Task: estimate the r2SCAN meta-GGA result for monoclinic SbP (C2/m) (pressurized to 0.5 GPa).
Answer: near-Fermi-level density of states (DOS, window half-width ≈ 0.2 eV) 0.208 states/eV per atom and ⟨v_F⟩ 10.55 10⁵ m/s

Task: estimate the DFT (PBEsol) result for delta-Pd2Al3 (+2% strain along the [1-100] axis, no transverse cell relaxation).
Answer: near-Fermi-level density of states (DOS, window half-width ≈ 0.2 eV) 0.236 states/eV per atom, elastic strain energy 4.255 meV atom⁻¹ and uniaxial normal stress (compression negative) 4.260 GPa